{"formula": "tetragonal In1 Pd12 Sb3", "sg": "P4/mmm, no. 123", "case": "neutral In on the Pd site (In_Pd) (site 4 of 5), 32-site supercell, all Δμ = 0 relative to the elemental phases", "xc": "MACE-MPA-0 (machine-learned potential)", "formation energy [eV]": 0.2}